Simulation summary

Q: What does r2SCAN+rVV10 give for Pb substituting for Bi (5-fold site) in Ba2SrPd4Bi3 (space group C222) (1 in 9)?
A: The average DOS within approximately ±0.4 eV of the Fermi level is 0.453 states/eV per atom.

Q: What does HSE give for ScMo2Al3In (space group #42)?
A: The average DOS within approximately ±0.4 eV of the Fermi level is 0.361 states/eV per atom, the polycrystalline shear modulus in the Voigt-Reuss-Hill approximation is 86.71 GPa, the VRH Young's modulus is 216.0 GPa, the highest Γ-point phonon frequency of the simulation cell is 389.2 cm-1, the ΔE_mix vs. I4/mmm ScMo2Al4 and I4/mmm ScMo2In4 is 19.91 meV per atom and the polycrystalline Poisson's ratio ν (Hill average) is 0.246.

Q: What does rVV10 give for an oxygen atom occupying a nitrogen lattice site (site 2 of 2) in B3N2As (space group #155) (25% O substitution)?
A: The average DOS within approximately ±0.4 eV of the Fermi level is 0.173 states/eV per atom.

Task: estimate the OFR2 result for a neutral Hf-on-Ta antisite (site 1 of 5) in HfTa7C8 (space group P2/m) (32-atom cell).
Answer: average DOS within approximately ±0.4 eV of the Fermi level 0.297 states/eV per atom

Task: estimate the GGA-PBEsol result for La6Rh2CoPt (space group R3).
Answer: average DOS within approximately ±0.4 eV of the Fermi level 0.751 states/eV per atom

Task: estimate the r2SCAN+SOC result for a neutral Ti vacancy (site 1 of 5) in Ti12InSn3 (space group Pmmm) (32-atom cell).
Answer: average DOS within approximately ±0.4 eV of the Fermi level 1.356 states/eV per atom

Q: What does r²SCAN give for HfNi2Si2 (space group #139)?
A: The average DOS within approximately ±0.4 eV of the Fermi level is 0.537 states/eV per atom.

Task: estimate the GGA-PBEsol result for Al substituting for Ni in FePt2Ni (space group P4/mmm) (1 in 8).
Answer: average DOS within approximately ±0.4 eV of the Fermi level 0.948 states/eV per atom, electron spin polarization in an energy window around E_F -56.11 %, total magnetization of the cell 36.09 Bohr magnetons and max. atomic spin moment m_s 3.178 Bohr magnetons

Q: What does optB88-vdW give for a neutral Ni-on-Hf antisite (14-fold site) in HfPdNiAl (space group P-6m2) (32-atom cell)?
A: The average DOS within approximately ±0.4 eV of the Fermi level is 0.592 states/eV per atom.

Task: estimate the GGA-PBEsol result for Pd14ZnAl (space group P4/mmm).
Answer: average DOS within approximately ±0.4 eV of the Fermi level 1.103 states/eV per atom

Q: What does HSE give for a neutral silver monovacancy in AgCuAl3 (space group #107) (45 atoms per supercell) (remark: doubtful)?
A: The average DOS within approximately ±0.4 eV of the Fermi level is 0.292 states/eV per atom.

Task: estimate the r2SCAN+rVV10 result for Pb substituting for Al (site 1 of 3) in AgAl5 (space group P-3m1) (1 in 20).
Answer: average DOS within approximately ±0.4 eV of the Fermi level 0.364 states/eV per atom

Q: What does WC give for TiMo3N4 (space group #194)?
A: The average DOS within approximately ±0.4 eV of the Fermi level is 0.453 states/eV per atom.

Task: estimate the DFT-LDA result for In2Te (space group #164) (remark: doubtful).
Answer: average DOS within approximately ±0.4 eV of the Fermi level 0.287 states/eV per atom

Q: What does r2SCAN+SOC give for Hf substituting for Sc in Sc2SnAs (space group R-3m) (1 in 14)?
A: The average DOS within approximately ±0.4 eV of the Fermi level is 0.367 states/eV per atom.

Task: estimate the OFR2 result for a neutral carbon interstitial in TiV4Cr (space group #12) (24 atoms per supercell).
Answer: average DOS within approximately ±0.4 eV of the Fermi level 1.337 states/eV per atom

Q: What does GAM give for a neutral germanium monovacancy in MgRh4Zn2Ge (space group #123) (32 atoms per supercell)?
A: The average DOS within approximately ±0.4 eV of the Fermi level is 0.564 states/eV per atom.

Task: estimate the GGA-PBEsol result for Pb substituting for Ru (site 2 of 2) in Ru2Si (space group Pnma) (1 in 16).
Answer: average DOS within approximately ±0.4 eV of the Fermi level 0.733 states/eV per atom

Q: What does r²SCAN give for a cerium atom occupying a molybdenum lattice site (site 1 of 2) in molybdenum mononitride (space group #194) (1/16 substitution)?
A: The average DOS within approximately ±0.4 eV of the Fermi level is 0.388 states/eV per atom.

Q: What does GGA-PBEsol give for Rh6BSn4 (space group #194)?
A: The average DOS within approximately ±0.4 eV of the Fermi level is 0.281 states/eV per atom.

Q: What does HSE give for Y4HfN5 (space group #87)?
A: The average DOS within approximately ±0.4 eV of the Fermi level is 0.121 states/eV per atom.

Q: What does BEEF-vdW give for a tin atom occupying a germanium lattice site (8-fold site) in Y2Pt4InGe3 (space group #21) (1/9 substitution)?
A: The average DOS within approximately ±0.4 eV of the Fermi level is 0.548 states/eV per atom.

Task: estimate the GGA-PBEsol result for a lithium atom occupying an aluminum lattice site in Nb4AlC3 MAX phase (25% Li substitution).
Answer: average DOS within approximately ±0.4 eV of the Fermi level 0.323 states/eV per atom

Task: estimate the HSE result for a neutral ruthenium-on-silicon antisite in RuCo3Si8 (space group #69) (24 atoms per supercell).
Answer: average DOS within approximately ±0.4 eV of the Fermi level 0.304 states/eV per atom